First-principles data

* AgCu2NbSe4 in P-42m, Nb vacancy: HSE06 (+/0) donor level above the valence band 0.35 eV, (+/0) donor level below the conduction band 1.67 eV, (-/2-) double acceptor level above the valence band 1.50 eV, (-/2-) double acceptor level below the conduction band 0.52 eV